DFT results

Compound	Space group	Case	Functional	Remark	Result
cobalt	Fm-3m, #225	Mn_Co + H_i defect complex, supercell of 108 sites, pair distance 1.84 Å, 4 shared host neighbours, H with 5 neighbouring Co	PBEsol on rescaled r2SCAN geometries	not checked against measurements	binding energy Eb (positive values indicate an attractive interaction) 0.064 eV
Cu	Fm-3m	Ag-B pair (Ag on Cu's site and interstitial B), 108-site supercell	RPBE on rescaled r2SCAN geometries	not checked against measurements; the lone B has another site of nearly the same energy	Eb of the most stable configuration found (Eb > 0 for attraction) 0.080 eV
one Ta atom on free-standing pristine monolayer h-BN, at 6% biaxial tension	-	-	HSE06+rVV10 on r2SCAN+rVV10 geometries	the same calculation in r2SCAN+rVV10 missed its lab check	depth of the deepest binding site below the free-atom energy (positive if bound) 1.26 eV; ETS − E_free atom for penetration through the sheet 0.41 eV
one F atom on a suspended h-BN monolayer with a B-centred tetravacancy (the B and its three nearest neighbours removed)	-	-	r2SCAN+rVV10	barely checked against measurements	E(host) + E(free atom) − E(host + atom) at the lowest-energy site 4.25 eV; deepest-site energy referenced to half the gas-phase F2 energy, negative if favorable -3.40 eV; energy relative to an adatom on the pristine sheet, at its deepest site -2.62 eV
Mo	Im-3m	Ru-C pair (Ru on Mo's site and interstitial C), 108-site supercell, 3.56 Å apart, sharing 2 host neighbours, C beside 6 Mo	r²SCAN	not checked against measurements	binding energy Eb (positive values indicate an attractive interaction) 0.055 eV
one Sc atom on free-standing pristine monolayer GaSe	-	-	RPBE on r2SCAN+rVV10 geometries	the same calculation in r2SCAN+rVV10 missed its lab check; may not be converged; a lower state that displaces an atom of the sheet isn't counted	depth of the deepest binding site below the free-atom energy (positive if bound) 2.01 eV
one Hf atom on free-standing monolayer h-BN with a four-atom hole (one N and its three neighbours) whose 6 rim atoms are replaced by O	-	-	rev-vdW-DF2 on r2SCAN+rVV10 geometries	the same calculation in r2SCAN+rVV10 missed its lab check	depth of the deepest binding site below the free-atom energy (positive if bound) 1.37 eV; ETS − E_free atom for penetration through the sheet -0.96 eV; energy at the most stable site relative to an adatom on the pristine sheet -0.60 eV; energy of the penetration transition state referenced to the adatom on the pristine sheet -0.19 eV
ruthenium aluminide	Pm-3m, #221	pair of hydrogen and oxygen interstitials, CsCl prototype, 108-site cell, d = 2.42 Å, non-overlapping host neighbour shells, H neighbours: 2 Ru + 2 Al, O neighbours: 2 Al + 2 Ru	RPBE on rescaled r2SCAN geometries	not checked against measurements	binding energy Eb (positive values indicate an attractive interaction) -0.196 eV
one Zr atom on free-standing monolayer h-BN with a four-atom hole (one N and its three neighbours) whose 6 rim atoms each carry one H	-	-	r2SCAN+rVV10	this method missed its lab check	depth of the deepest binding site below the free-atom energy (positive if bound) 1.08 eV; ETS − E_free atom for penetration through the sheet -0.02 eV; adsorption energy at the most stable site relative to bulk Zr, negative if more stable than the bulk 4.88 eV; energy change on moving one Zr atom from the bulk to the transition state for crossing the sheet 5.94 eV; energy at the most stable site relative to an adatom on the pristine sheet -0.07 eV; energy of the penetration transition state referenced to the adatom on the pristine sheet 0.99 eV
one Bi atom on a free-standing pristine SnS2 monolayer with the octahedral 1T structure	-	-	rev-vdW-DF2 on r2SCAN+rVV10 geometries	the same calculation in r2SCAN+rVV10 missed its lab check; may not be converged; a lower state that displaces an atom of the sheet isn't counted	depth of the deepest binding site below the free-atom energy (positive if bound) 1.42 eV
one Mo atom on a free-standing pristine PtSe2 monolayer with the octahedral 1T structure	-	-	rev-vdW-DF2 on r2SCAN+rVV10 geometries	the same calculation in r2SCAN+rVV10 missed its lab check; may not be converged; at its deepest site the atom has taken the place of one Pt, which it pushed off	depth of the deepest binding site below the free-atom energy (positive if bound) 4.54 eV
nickel monosilicide	Pnma, #62	Ga–O complex, with Ga substituting for Si and O sitting off-center in the Ni vacancy,, MnP structure, 96-atom host supercell	RPBE on rescaled r2SCAN geometries	not checked against measurements; may include binding to the vacancy beside O	Eb of the most stable configuration found (Eb > 0 for attraction) 0.212 eV